yttrium cobalt silicide (Y$_{2}$CoSi$_{2}$) (No. 12)
functional: HSE06
mean density of states in a window of roughly ±0.2 eV centred on E$_{F}$: 0.395 states/eV per atom
spin polarisation near the Fermi level: 27.88 %
maximum local spin moment: 1.513 μB